{"formula": "amorphous SiO2 surface with an OH density of 4.1 nm⁻²", "case": "reaction Mo(CO)6 → Mo(CO)5* + CO at a full inhibitor layer of methanesulfonic acid (bound by MeSO3H + OH* → CH3SO3* + H2O; 3.4 per nm²), 1.45 nm² cell", "xc": "ωB97M-V//r2SCAN+rVV10", "remark": "not checked against measurements; one patch of a glass that a learned potential made; the slab has a lower form", "apparent activation energy relative to the separated reactants [eV]": 1.15, "energy barrier with respect to the adsorbed state [eV]": 1.82, "transition-state energy difference between the inhibited and uninhibited surfaces (inhibited − uninhibited, each at its best site) [eV]": 0.93, "reaction energy before product desorption, relative to the separated reactants [eV]": 0.88, "energy of the separated products relative to the separated reactants [eV]": 1.05}
{"formula": "amorphous SiCN:H dielectric whose H atomic fraction is 39% (represented by Si36N22C28H54)", "case": "reaction Si-CH3 + CH3OH → Si-OCH3 + CH4 of one molecule with one Si-CH3 bond, at one 1.86 Å bond picked for a low transition state, with the attacked Si bonded to 2 N and 2 C, and the leaving C to 3 H and 1 Si at angles of 110°, 111° and 112° to the bond", "xc": "r2SCAN on r2SCAN+rVV10 geometries", "remark": "barely checked against measurements; the glass is a bond-switching model; probably about 0.2 eV too low, to judge by coupled cluster on molecules", "energy of the transition state with respect to the separated reactants (free molecule and glass) [eV]": 1.58, "activation barrier ΔE‡ referenced to the molecule's most stable precursor state at the bond [eV]": 1.73}
{"formula": "clean Cu(111)", "case": "reaction Hf(OtBu)4 → C16H35HfO4* + H* (by C-H scission; Hf(OtBu)4 = tetrakis(tert-butoxo)hafnium) at a full inhibitor layer of butanethiol (bound by BuSH → C4H9S* + ½ H2; 6.1 per nm²), 1.48 nm² cell", "xc": "r2SCAN+rVV10", "remark": "not checked against measurements; a surface atom is drawn up, over an unknown barrier; from a constrained structure, not a true saddle", "apparent activation energy relative to the separated reactants [eV]": 3.76, "energy barrier with respect to the adsorbed state [eV]": 4.32, "transition-state energy difference between the inhibited and uninhibited surfaces (inhibited − uninhibited, each at its best site) [eV]": 4.10}
{"formula": "amorphous TiO2 with 4.1 OH per nm²", "case": "reaction O-[C6H11]* + MoCl5 → O-MoCl4* + [C6H11]Cl at a full inhibitor layer of 3-hexyne (bound by hexyne + H* → C6H11*; 2.7 per nm²), 1.46 nm² cell", "xc": "rev-vdW-DF2//r2SCAN+rVV10", "remark": "not checked against measurements; an unconfirmed saddle; one patch of a glass that a learned potential made", "apparent activation energy relative to the separated reactants [eV]": 0.52, "energy barrier with respect to the adsorbed state [eV]": 1.18}
{"formula": "amorphous sp²-bonded BN", "case": "reaction B-N + NH3 → B-NH2 + H-N of one molecule with one B-N bond, at one 1.5 Å bond picked as typical, with the attacked B bonded to 3 N, and the leaving N to 3 B at angles of 114° and 115° to the bond", "xc": "PBE0-D3(BJ) on r2SCAN+rVV10 geometries", "remark": "barely checked against measurements; the glass is a bond-switching model; probably about 0.2 eV too low, to judge by coupled cluster on molecules; the highest of 2 saddles", "energy of the transition state with respect to the separated reactants (free molecule and glass) [eV]": 1.88}
{"formula": "bare C54-TiSi2(001)", "case": "reaction Ru(tmm)(CO)3 → Ru(tmm)(CO)2* + CO* (Ru(tmm)(CO)3 = tricarbonyl(trimethylenemethane)ruthenium) at a full inhibitor layer of aniline (bound by aniline → C6H6N* + H*; 4.5 per nm²), 1.57 nm² cell", "xc": "r2SCAN+rVV10", "remark": "not checked against measurements; from a constrained structure, not a true saddle; the inhibitors move aside, over an unknown barrier; the slab has a lower form", "apparent activation energy relative to the separated reactants [eV]": 4.05, "energy barrier with respect to the adsorbed state [eV]": 4.47, "transition-state energy difference between the inhibited and uninhibited surfaces (inhibited − uninhibited, each at its best site) [eV]": 6.44}
{"formula": "pristine TiN(100)", "case": "reaction ethanedithiol → C2H5S2* + H* (by S-H scission, with the H going to the surface's N; ethanedithiol = 1,2-ethanedithiol), 1.16 nm² cell", "xc": "optB88-vdW//r2SCAN+rVV10", "remark": "r2SCAN+rVV10 missed its lab check on barriers", "apparent activation energy relative to the separated reactants [eV]": -0.98}
{"formula": "amorphous Al2O3", "case": "reaction Al-O + H2S → Al-SH + H-O of one molecule with one Al-O bond, at one 1.77 Å bond picked for a low transition state, with the attacked Al bonded to 4 O, and the leaving O to 3 Al at angles of 91° and 138° to the bond", "xc": "PBE0-D3(BJ) on r2SCAN+rVV10 geometries", "remark": "barely checked against measurements; a learned potential made the glass; other bonds change too; probably about 0.2 eV too low, to judge by coupled cluster on molecules; the search is unsure in glasses with a metal; the attacked bond doesn't fully break", "energy of the transition state with respect to the separated reactants (free molecule and glass) [eV]": 0.62, "activation barrier ΔE‡ referenced to the molecule's most stable precursor state at the bond [eV]": 0.37}
{"formula": "hydroxylated monoclinic ZrO2(-111), with 4.5 bridging OH per nm²", "case": "reaction O-H* + MoO2Cl2 → O-MoO2Cl* + HCl at a full inhibitor layer of bis(dimethylamino)dimethylsilane (bound by SiMe2(NMe2)2 + H* → SiC4H12N* + C2H7N; 2.3 per nm²), less one molecule per cell,, 1.33 nm² cell", "xc": "r2SCAN+rVV10", "remark": "not checked against measurements; from a constrained structure, not a true saddle; the true top may be higher", "apparent activation energy relative to the separated reactants [eV]": -2.19, "energy barrier with respect to the adsorbed state [eV]": 0.63, "transition-state energy difference between the inhibited and uninhibited surfaces (inhibited − uninhibited, each at its best site) [eV]": -0.02}
{"formula": "bare Ru(0001)", "case": "reaction [C2H5S]* + Ru(tmm)(CO)3 → [C2H5S]Ru(tmm)(CO)2* + CO (Ru(tmm)(CO)3 = tricarbonyl(trimethylenemethane)ruthenium) at a full inhibitor layer of ethanethiol (bound by EtSH → C2H5S* + ½ H2; 6.3 per nm²), less one molecule per cell,, 1.57 nm² cell", "xc": "rev-vdW-DF2//r2SCAN+rVV10", "remark": "not checked against measurements; other bonds change too; the top may be a constrained point on the way into the layer", "apparent activation energy relative to the separated reactants [eV]": 2.60}
{"formula": "clean W(110)", "case": "reaction [I]* + HfCp(NMe2)3 → NMe2* + [I]Hf(C5H5)(NMe2)2 (HfCp(NMe2)3 = (cyclopentadienyl)tris(dimethylamido)hafnium) at a full inhibitor layer of iodoethane (bound by EtI → C2H4* + I* + ½ H2; 2.7 per nm²), 1.48 nm² cell", "xc": "optB88-vdW//r2SCAN+rVV10", "remark": "not checked against measurements", "apparent activation energy relative to the separated reactants [eV]": 0.95, "energy barrier with respect to the adsorbed state [eV]": 1.87, "reaction energy before product desorption, relative to the separated reactants [eV]": -0.37, "energy of the separated products relative to the separated reactants [eV]": 0.21}
{"formula": "amorphous Si3N4 surface with 4.3 NH2 nm⁻² and 4.3 NH nm⁻²", "case": "reaction N-[C2H6ClSi]* + MoCl5 → N-MoCl4* + [C2H6ClSi]Cl at a full inhibitor layer of dichlorodimethylsilane (bound by SiMe2Cl2 + H* → SiC2H6Cl* + HCl; 2.6 per nm²), 1.16 nm² cell", "xc": "rev-vdW-DF2//r2SCAN+rVV10", "remark": "not checked against measurements; from a constrained structure, not a true saddle; its edge-sharing tetrahedra may be unusually reactive; one patch of a glass that a learned potential made; the slab has a lower form", "apparent activation energy relative to the separated reactants [eV]": 3.03}